First-principles data

Task: estimate the r2SCAN+rVV10 result for the rubidium lithium lead bromide Rb2LiPbBr5 (Cmc21, no. 36).
Answer: volume 33 Å³ per atom

Q: What does r2SCAN give for the europium palladium silicide EuPd2Si2 (I4/mmm, no. 139)?
A: The absorption of a small sphere in water (400 to 700 nm) is 31 μm²/μm³ and the absorption of a small sphere in water (700 to 1350 nm) is 5.6 μm²/μm³.

Task: estimate the r2SCAN result for Ca9In3N2 (P-3m1).
Answer: magnetic moment 0.0 μB per atom

Q: What does r2SCAN give for TaRhZn (P63/mmc)?
A: The shear modulus is 64.9 GPa, the Young's modulus is 177 GPa, the Poisson ratio is 0.36, the density is 13.1 g/cm³, the hydrostatic bulk modulus is 213 GPa and the universal anisotropy index is 1.2.

Task: estimate the r2SCAN result for Sc6Sb2TeSe3 (C2/m).
Answer: interband ε2 (0.5 eV) 31, interband ε2 (0.75 eV) 16, interband ε2 (1 eV) 14, interband ε2 (1.25 eV) 10, interband ε2 (1.5 eV) 9.3 and interband ε2 (2 eV) 7.3

Task: estimate the r2SCAN+rVV10 result for the rubidium silver manganese sulfide Rb2AgMnS4 (Fddd, no. 70).
Answer: quadrupole coupling size (S) 13.2 MHz and highest NQR line (S) 7.34 MHz

Q: What does r2SCAN give for the scandium iridium indium germanide Sc3IrIn3Ge2 (P-62m, no. 189)?
A: The interband ε2 (3 eV) is 21 and the interband ε2 (5 eV) is 9.4.

Q: What does r2SCAN+rVV10 give for As (P-3m1)?
A: The interband ε2 (3 eV) is 11 and the interband ε2 (5 eV) is 12.

Task: estimate the r2SCAN result for intermetallic Sc2PtAl8 (P4/mmm, no. 123).
Answer: volume 17 Å³ per atom

Q: What does r2SCAN give for intermetallic Zr2Sn3 (C2/m, no. 12)?
A: The colour CIELAB (L*) is 80, the colour CIELAB (a*) is 1, the colour CIELAB (b*) is 0.00 and the colour CIELAB (C*) is 1.

Task: estimate the r2SCAN result for the aluminum silicide Al5Si (Cmmm, no. 65).
Answer: electrons per atom (filled shells, Al 3p) 2.0, band centre from the Fermi level (filled shells, Al 3p) -4.84 eV, electrons per atom (filled shells, Si 3p) 2.7 and band centre from the Fermi level (filled shells, Si 3p) -4.44 eV

Task: estimate the r2SCAN+rVV10 result for C13H10ClNO (P-1, no. 2).
Answer: energy above hull 224 meV/atom, cohesive energy 5.21 eV/atom and density 1.53 g/cm³

Q: What does r2SCAN give for the rhodium germanide RhGe4 (P3121, no. 152)?
A: The mean Bader basin volume (Rh) is 17.6 Å³ and the mean Bader basin volume (Ge) is 17.4 Å³.

Task: estimate the r2SCAN+rVV10 result for the sodium thallium yttrium bromide Na2TlYBr6 (R3, no. 146).
Answer: energy above hull 33 meV/atom, cohesive energy 3.53 eV/atom, density 4.21 g/cm³ and formation energy with spin-orbit coupling -1.727 eV/atom

Q: What does r2SCAN+rVV10 give for the rubidium potassium neptunium chloride Rb2KNpCl6 (P21/c, no. 14)?
A: The volume is 33 Å³ per atom.

Q: What does r2SCAN give for intermetallic Ca2ZnGa2 (C2/m, no. 12)?
A: The volume is 23 Å³ per atom.

Task: estimate the r2SCAN+rVV10 result for intermetallic Cs3In2Bi3 (Cmcm, no. 63).
Answer: field gradient Vzz (In) 3.12 ×10²¹ V/m², field gradient's asymmetry (In) 0.43, quadrupole coupling size (In) 58.2 MHz and highest NQR line (In) 9.55 MHz

Q: What does r2SCAN+rVV10 give for C10H10Br2N6O2Zn (P21/m, no. 11)?
A: The nearest neighbours (N–H) is 1.01 Å, the nearest neighbours (C–H) is 1.08 Å, the nearest neighbours (C–O) is 1.24 Å, the nearest neighbours (C–N) is 1.33 Å, the nearest neighbours (Zn–N) is 2.07 Å and the nearest neighbours (Zn–Br) is 2.33 Å.

Task: estimate the r2SCAN result for δ′-LiAl3.
Answer: mean Bader basin volume (Li) 3.3 Å³ and mean Bader basin volume (Al) 20.2 Å³

Task: estimate the r2SCAN result for the gold antimonide Au3Sb2 (R-3m, no. 166).
Answer: colour CIELAB (L*) 93, colour CIELAB (a*) -1, colour CIELAB (b*) 1 and colour CIELAB (C*) 2

Task: estimate the r2SCAN result for intermetallic Sc4IrCu2Al (R-3m, no. 166).
Answer: elastic constant (C11) 173 GPa, elastic constant (C12) 85.4 GPa, elastic constant (C13) 58.4 GPa, elastic constant (C33) 199 GPa, elastic constant (C44) 45.5 GPa and elastic constant (C14) -12.3 GPa

Task: estimate the r2SCAN result for Na2MnV2S6 (C2/m).
Answer: mean Bader charge (Na) 0.86 e, mean Bader charge (Mn) 1.36 e, mean Bader charge (V) 1.55 e and mean Bader charge (S) -1.03 e

Q: What does r2SCAN give for ZrNbGe (I4/mmm)?
A: The shear modulus is 67.7 GPa, the Young's modulus is 177 GPa, the Poisson ratio is 0.31, the density is 7.63 g/cm³, the hydrostatic bulk modulus is 152 GPa and the universal anisotropy index is 3.4.

Task: estimate the r2SCAN result for the palladium selenide Pd2Se3 (C2/m, no. 12).
Answer: interband ε2 (0.5 eV) 52, interband ε2 (0.75 eV) 38, interband ε2 (1 eV) 36, interband ε2 (1.25 eV) 32, interband ε2 (1.5 eV) 29 and interband ε2 (2 eV) 23